Computed values

Q: What does LAK give for a Sr-for-Ti substitution in lithium niobate-type MgTiO3 (1 in 8)?
A: The net spin moment of the cell is 2 μB and the largest spin moment on one atom is 0.513 μB.

Q: What does BLYP give for B substituting for Ge in Sr3GeO5 (I4/mcm) (1 in 4)?
A: The net spin moment of the cell is 0.999 μB and the largest spin moment on one atom is 0.124 μB.

Q: What does WC give for a Bi-for-Te substitution (site 2 of 3) in Zn3SeTe2 (Pmm2) (1 in 8) (remark: doubtful)?
A: The net spin moment of the cell is 0.222 μB and the largest spin moment on one atom is 0.035 μB.

Task: estimate the DFT-r2SCAN result for a Nb-for-Zr substitution in cubic BaZrO3 (1 in 8) (remark: doubtful).
Answer: net spin moment of the cell 0.332 μB and largest spin moment on one atom 0.197 μB

Task: estimate the mTASK result for a Na-for-In substitution in wolframite InNbO4 (1 in 4).
Answer: net spin moment of the cell 2 μB and largest spin moment on one atom 0.445 μB

Task: estimate the DFT-PBEsol result for a neutral missing P atom (site 4 of 5) in In5GaP5Sb (Pmm2) (24-atom cell) (remark: doubtful).
Answer: net spin moment of the cell 0.442 μB and largest spin moment on one atom 0.042 μB

Task: estimate the DFT-PBEsol result for a neutral P-on-Ni antisite in Cs2NiP2S6 (P21/c) (44-atom cell).
Answer: net spin moment of the cell 5 μB and largest spin moment on one atom 1.229 μB

Q: What does DFT-PBEsol give for a Rh-for-Mg substitution in B3 MgSe (6.25% Rh)?
A: The net spin moment of the cell is 3 μB and the largest spin moment on one atom is 1.585 μB.